DFT results

According to HISS, MnCu (#123) (on the lattice of MnPd) has a magnetic moment of 0.0 μB/atom.
At the rMS-RPBEl level, SmCu2Ge2 (#139) (remark: not the ground state) shows a magnetic moment of 1.1 μB/atom.
At the HSE06 level, Mg2Mn2S3Se (#160) (remark: not the ground state) shows a magnetic moment of 1.2 μB/atom.
According to PBEsol+SOC, D019 WCo3 (-1% biaxial strain in the (0001) plane) has a magnetic moment of 0.2 μB/atom.
According to r2SCAN+rVV10, MnZn3Se4 (#111) has a magnetic moment of 0.0 μB/atom.
According to AM05, LaCoAgSi2 (F222) has a magnetic moment of 0.2 μB/atom.
According to r²SCAN, Nb2VAu (Ama2) has a magnetic moment of 0.3 μB/atom.
According to HSE06, CaIrRhO6 (#149) (on the lattice of BaIrRhO6) has a magnetic moment of 0.4 μB/atom.